DFT results

Compound & Space group & Method & Remark & Energy relative to the composition-weighted average of Cu$_{2}$C$_{2}$N$_{2}$SeS and Cu$_{2}$C$_{2}$N$_{2}$TeS in their Pm forms [meV per atom] \\
\hline
monoclinic C$_4$Cu$_4$N$_4$S$_2$SeTe & Cm & rev-vdW-DF2 & doubtful: it includes the strain energy of another functional's geometry & 2.129 \\